Computed values

crystal  theory  result
P for Si in plane 5 (site 1, with 4 Si as neighbours) at a contact of amorphous Ti0.50Si0.50 on Si, sample 17  HSE06+SOC  segregation energy relative to the bulk -0.5 eV; electron barrier height shift -1.011 eV
substitutional P on Si site 1 (1 Ge and 3 Si neighbors) in layer 3 of the a-Ti0.62(Si,Ge)0.38/Si0.5Ge0.5 interface (sample 2)  r2SCAN (VASP, unrelaxed, cells: 2)  segregation energy relative to the bulk -0.71 eV; electron barrier height shift -0.502 eV
Sb substituting for Ge in plane 4 (site 3, 1 Ge and 3 Si neighbors) at the a-Ti0.50(Si,Ge)0.50/Si0.5Ge0.5 interface, sample 6  r2SCAN (VASP, relaxed, k points: 4, spin orbit: False)  segregation energy relative to the bulk -0.52 eV; electron barrier height shift -0.596 eV; ΔV (doped − undoped) 7.66 Å3
Ga substituting for Ge in plane 3 (site 3, 2 Ge and 2 Si neighbors) at the a-Ti0.50(Si,Ge)0.50/Si0.5Ge0.5 interface, sample 10  HSE06+SOC  segregation energy relative to the bulk -0.55 eV; electron barrier height shift 0.332 eV
S for Ge in plane 4 (site 3, with 1 Ge and 3 Si as neighbours) at a contact of amorphous Ti0.33(Si,Ge)0.67 on Si0.5Ge0.5, sample 4  r2SCAN (our DFT code, on VASP's structure)  segregation energy relative to the bulk -0.29 eV; electron barrier height shift -0.463 eV
Ga substituting for Si in plane 2 (site 3, 4 Si neighbors) at the a-Zr0.50Si0.50/Si interface, sample 1  HSE06+SOC  segregation energy relative to the bulk -0.68 eV; electron barrier height shift 0.319 eV
Si0.5Ge0.5 contacted by amorphous Ti0.50(Si,Ge)0.50 with boron substituted for germanium at site 5 of the film (adjacent to 2 Ti, 2 Ge and 2 Si, wide sample 9)  HSE06+SOC  segregation energy relative to the bulk -0.15 eV; electron barrier height shift -0.014 eV
Se for Si in plane 3 (site 3, with 4 Si as neighbours) at a contact of amorphous Ti0.50(Si,Ge)0.50 on Si0.5Ge0.5, wide sample 6  HSE06+SOC  segregation energy relative to the bulk -0.88 eV; electron barrier height shift -0.460 eV
S for Si in plane 2 (site 3, with 3 Ti and 3 Si as neighbours) at a contact of amorphous Ti0.50Si0.50 on Si, sample 11  r2SCAN (our DFT code, on VASP's structure, k points: 4)  segregation energy relative to the bulk -2.27 eV; electron barrier height shift -0.045 eV
C substituting for Ge in plane 2 (site 2, 2 Ge and 2 Si neighbors) at the a-Ti0.62(Si,Ge)0.38/Si0.5Ge0.5 interface, sample 1  r2SCAN (VASP, unrelaxed, k points: 2)  segregation energy relative to the bulk 0.1 eV; electron barrier height shift -0.01 eV
As substituting for Si in plane 2 (site 1, 4 Si neighbors) at the a-Ti0.50Si0.50/Si interface, sample 14  HSE06+SOC  segregation energy relative to the bulk -0.72 eV; electron barrier height shift -0.103 eV
Ga for Si in plane 2 (site 6, with 2 Ti and 4 Si as neighbours) at a contact of amorphous Ti0.50Si0.50 on Si, wide sample 3  r2SCAN (VASP, relaxed)  segregation energy relative to the bulk -1.00 eV; electron barrier height shift 0.057 eV; ΔV (doped − undoped) 5.39 Å3
Sb substituting for Si in plane 4 (site 1, 4 Si neighbors) at the a-Ni0.50Si0.50/Si interface, sample 1  r2SCAN (VASP, relaxed, k points: 4, spin orbit: False)  segregation energy relative to the bulk -0.29 eV; electron barrier height shift -0.708 eV; ΔV (doped − undoped) 7.07 Å3
As impurity occupying Si site 4 in atomic plane 2 of an amorphous Ni0.50(Si,Ge)0.50 contact to Si0.5Ge0.5 (sample 4, neighbouring atoms: 1 Ni, 2 Ge and 2 Si)  HSE06+SOC  segregation energy relative to the bulk -1.11 eV; electron barrier height shift -0.228 eV
aluminum replacing silicon at site 2 (surrounded by 3 Co and 4 Si) in atomic plane 1 of sample 1 of an amorphous Co0.50Si0.50 contact on silicon  HSE06+SOC  segregation energy relative to the bulk -1.08 eV; electron barrier height shift 0.02 eV
P in a void of the film (site 2, with 3 Zr and 3 Si as neighbours) at a contact of amorphous Zr0.50Si0.50 on Si, sample 2  r2SCAN (our DFT code, on VASP's structure, k points: 4)  segregation energy relative to the bulk -1.46 eV; electron barrier height shift 0.219 eV